AgMoF8 (I-4m2) by r²SCAN+U => ρ_calc 4.36 g/cc, decomposition energy (negative if stable) 60 meV per atom
MoS2 (P6_3/mmc) by DFT (PBE) => ρ_calc 4.00 g/cc, decomposition energy (negative if stable) -292 meV per atom, cohesive energy per atom 5.04 eV per atom [experiment: MoS2 (2H, P63/mmc): density = 4.9 g/cm³; MoS2 (molybdenite-2H, P63/mmc): cohesive energy = 5.1411 eV per atom (298 K, enthalpy of atomisation from thermochemical data)]
Rh3Be4 (I4/mmm) by DFT (r2SCAN) => ρ_calc 7.99 g/cc, decomposition energy (negative if stable) 54 meV per atom, cohesive energy per atom 5.09 eV per atom, DOS at the Fermi level 0.39 per eV per atom
IrTe6Cl3 (R-3c) by r²SCAN+D4 => ρ_calc 6.00 g/cc, decomposition energy (negative if stable) -19 meV per atom
CsRh3PbS2 (R-3m) by DFT (r2SCAN) => ρ_calc 6.36 g/cc, cohesive energy per atom 4.13 eV per atom, DOS at the Fermi level 0.59 per eV per atom
Na3LaO2(O2) (P6_3/mmc) by DFT (r2SCAN) => ρ_calc 3.99 g/cc, decomposition energy (negative if stable) 33 meV per atom, cohesive energy per atom 4.33 eV per atom
Ba2CoNbO6 (I4/mmm) by r²SCAN+U => ρ_calc 6.51 g/cc, decomposition energy (negative if stable) 19 meV per atom
elpasolite Cs2NaBiF6 by DFT (r2SCAN) => ρ_calc 5.29 g/cc, cohesive energy per atom 3.86 eV per atom
CrAsTe3 (C2/m) by r²SCAN+rVV10 => ρ_calc 6.19 g/cc, cohesive energy per atom 3.11 eV per atom
Ba2InOsO6 (Fm-3m) by DFT (r2SCAN) => ρ_calc 8.03 g/cc, decomposition energy (negative if stable) -50 meV per atom, cohesive energy per atom 5.39 eV per atom
L21 Ru2FeSi by DFT (r2SCAN) => ρ_calc 9.38 g/cc, cohesive energy per atom 5.94 eV per atom, DOS at the Fermi level 0.51 per eV per atom
Cs2Ac(N3)Te2 (P-3m1) by r²SCAN+rVV10 => ρ_calc 4.50 g/cc, decomposition energy (negative if stable) 68 meV per atom, cohesive energy per atom 4.08 eV per atom